Calculated properties

BaSrAs3 (space group Cmmm) was studied in r2SCAN+rVV10, where its mean Bader basin volume (Ba) equals 27.5 Å³, its mean Bader basin volume (Sr) equals 20.2 Å³ and its mean Bader basin volume (As) equals 31.7 Å³. LiPbF3 (space group R3c) was studied in r2SCAN, where its bulk modulus equals 42 GPa.